compound; symmetry; case; functional; remark; result
Sc2SbS; R-3m, No. 166; -; optB88-vdW; -; density of states within about 0.4 eV of the Fermi energy 0.482 states/eV per atom
PbCaLi4P2H2; Amm2, No. 38; superlattice with 1/1 periodicity; r2SCAN-L; -; density of states within about 0.4 eV of the Fermi energy 0.074 states/eV per atom
YCu3AsP; P3m1; 1 + 1 superlattice; DFT-PBEsol; -; density of states within about 0.4 eV of the Fermi energy 0.122 states/eV per atom
Ag2AuPt; R-3m, No. 166; superlattice with 4/4 periodicity; DFT-r2SCAN; -; density of states within about 0.4 eV of the Fermi energy 0.330 states/eV per atom
Ga3AsSb2; F222; -; DFT-r2SCAN; -; density of states within about 0.4 eV of the Fermi energy 0.363 states/eV per atom
SnGaPtBaGe; Aem2, No. 39; superlattice with 1/1 periodicity; r2SCAN+SOC; -; density of states within about 0.4 eV of the Fermi energy 0.343 states/eV per atom
BiGaInAs; P-4m2, No. 115; superlattice with 2/2 periodicity; TASK; -; density of states within about 0.4 eV of the Fermi energy 0.057 states/eV per atom
ZnFe4Ta; F-43m, No. 216; -; DFT-PBEsol; -; "density of states within about 0.4 eV of the Fermi energy 0.808 states/eV per atom; electron spin polarization in an energy window around E_F -9.13 %; maximum site-projected spin moment 1.531 μB; E_MCA (positive: easy axis, negative: easy plane) 0.000 meV/atom; magnetocrystalline anisotropy energy density (positive for an easy axis) 0.000 MJ/m³; local orbital moment on the most magnetic species 0.052 μB"
SnIn; P-3m1, No. 164; superlattice with 4/4 periodicity; vdW-DF3-opt1; -; density of states within about 0.4 eV of the Fermi energy 0.538 states/eV per atom
Sn2Zr2S4Se3Te; P3m1, No. 156; superlattice with 4/4 periodicity; rev-vdW-DF2; -; density of states within about 0.4 eV of the Fermi energy 0.209 states/eV per atom
ZrHfSiGeSe8; I-4, No. 82; superlattice with 1/1 periodicity; DFT-PBEsol; -; density of states within about 0.4 eV of the Fermi energy 0.257 states/eV per atom
Ga2Pt4VZr; P-3m1, No. 164; superlattice with 2/2 periodicity; WC; -; density of states within about 0.4 eV of the Fermi energy 0.571 states/eV per atom
Mn2WVTa4; P4/mmm, No. 123; superlattice with 2/2 periodicity; DFT-PBEsol; -; density of states within about 0.4 eV of the Fermi energy 0.745 states/eV per atom
Au2TiSc; Pmm2, No. 25; superlattice with 1/1 periodicity; PBEsol+SOC; -; "density of states within about 0.4 eV of the Fermi energy 1.039 states/eV per atom; maximum site-projected spin moment 0.414 μB; maximum absolute local orbital moment 0.003 μB"
cubic perovskite PbBaO3; -; -; DFT-r2SCAN; -; density of states within about 0.4 eV of the Fermi energy 0.333 states/eV per atom
AuCuAgI2Br2; C2, No. 5; superlattice with 1/1 periodicity; vdW-DF3-opt2; -; density of states within about 0.4 eV of the Fermi energy 0.820 states/eV per atom
TaSeS; R3m, No. 160; superlattice with 1/1 periodicity; r2SCAN+D3(BJ); -; density of states within about 0.4 eV of the Fermi energy 0.475 states/eV per atom
KCs5SbAs; P-6m2, No. 187; superlattice with 1/1 periodicity; DFT (LDA); -; density of states within about 0.4 eV of the Fermi energy 0.571 states/eV per atom
NiPt2Hf3; P21/m, No. 11; -; r2SCAN-L; -; density of states within about 0.4 eV of the Fermi energy 0.688 states/eV per atom
BiInNiCo; Pmn21, No. 31; -; DFT-r2SCAN; -; density of states within about 0.4 eV of the Fermi energy 0.740 states/eV per atom
Mg4NiPdAl2; P-6m2; 1 + 1 superlattice; DFT-PBEsol; -; density of states within about 0.4 eV of the Fermi energy 0.345 states/eV per atom
CdAgCuAuSc4; R-3m, No. 166; superlattice with 2/2 periodicity; WC; -; density of states within about 0.4 eV of the Fermi energy 0.942 states/eV per atom
Ti6AlSn; P-3m1; 2 + 2 superlattice; DFT-r2SCAN; -; density of states within about 0.4 eV of the Fermi energy 0.971 states/eV per atom
Ga2CuNi3TiHf; P3m1, No. 156; superlattice with 1/1 periodicity; LAK; -; density of states within about 0.4 eV of the Fermi energy 0.463 states/eV per atom
PtPdSr6Ba4; Pmmm, No. 47; superlattice with 1/1 periodicity; DFT-PBEsol; -; density of states within about 0.4 eV of the Fermi energy 1.024 states/eV per atom
Zr3Hf3CN; P3, No. 143; superlattice with 1/1 periodicity; DFT-r2SCAN; -; density of states within about 0.4 eV of the Fermi energy 0.668 states/eV per atom
PbSiGe6C2; Imm2, No. 44; superlattice with 1/1 periodicity; GFN1-xTB (tight binding); doubtful: it relaxed to a cell whose proportions differ from the given one's by over 8%; density of states within about 0.4 eV of the Fermi energy 0.280 states/eV per atom
Ti2CO; P4/mmm, No. 123; -; DFT-r2SCAN; -; density of states within about 0.4 eV of the Fermi energy 0.452 states/eV per atom
KNaNbCl2Br4; Cm; 1 + 1 superlattice; DFT-PBEsol; -; density of states within about 0.4 eV of the Fermi energy 0.768 states/eV per atom
ZnMgSi; P42/mmc, No. 131; superlattice with 1/1 periodicity; OFR2; -; density of states within about 0.4 eV of the Fermi energy 0.183 states/eV per atom
MnP-type PdGe; -; -; DFT (LDA); -; density of states within about 0.4 eV of the Fermi energy 0.281 states/eV per atom
Nb2Co2In; P4/mbm; -; vdW-DF-C09; -; density of states within about 0.4 eV of the Fermi energy 0.718 states/eV per atom